{"formula": "TiN on 2.8 nm HfO2 and 0.4 nm SiO2, cap plane with 1 Sc, oxygen plane with 3 N, contact plane with 4 Re", "xc": "Tsu-Esaki tunnelling with the PBEsol/HSE06 barrier and PBEsol band mass", "log₁₀ of the leakage current density through the gate stack [A/cm²]": -7.48}